First-principles data

Hf–N bond-breaking step in wet etching of surface-oxidized hafnium nitride by aqueous H$_2$O$_2$ (Hf(OH)$_3$-NHHf(OH)$_3$ cluster, no O–O scission), 3 extra explicit H2O, [etchant] = 1 M, incoming ligand coordinates to the metal first by ωB97M-V/SMD//B3LYP-D4 (remark: this method missed its lab check; in ωB97M-V/SMD it lies below a neighboring minimum, so is no barrier from that side; includes the metal's uptake of water; the metal may hold too few waters; forms with a further bridge, which can be much lower, were left out) => Gibbs energy ΔG of transition state 2 (transfer of hydrogen) relative to the infinitely separated reactants at 25 °C -168.1 kJ/mol, TS3 free energy referenced to the free reactants (H transfer, 25 °C) -194.8 kJ/mol
cleavage of the Sc–N bond by aqueous HF$_2$⁻ in the Sc(OH)$_2$(H$_2$O)-NHSc(OH)$_2$(H$_2$O) cluster model of ScN, 3 extra explicit H2O, [etchant] = 1 M, incoming ligand coordinates to the metal first by LC-ωPBE-D3(BJ)/SMD//B3LYP-D4 (remark: this method missed its lab check; includes the metal's uptake of water; the metal may hold too few waters; forms with a further bridge, which can be much lower, were left out) => second-transition-state Gibbs free energy relative to the reactant asymptote, Sc-F forms and Sc-O breaks, 25 °C -64.1 kJ/mol, Gibbs energy ΔG at 25 °C of transition state 3 (scandium–nitrogen bond cleavage accompanied by hydrogen transfer) referenced to infinitely separated reactants -74.1 kJ/mol
NH$_4$⁺-assisted cleavage by F⁻ of the Si–N bond in a Si(CH$_3$)$_2$(NH$_2$)-NHSiH$_3$ cluster representing SiCN in water, 3 additional explicit water molecules, 1 M preassociated etchant, associative pathway by ωB97M-V/SMD//B3LYP-D4 (remark: this method missed its lab check; in ωB97M-V/SMD it lies below a neighboring minimum, so is no barrier from that side) => Gibbs energy at 25 °C of the second transition state, where the silicon–nitrogen bond breaks, referenced to infinitely separated reactants 32.6 kJ/mol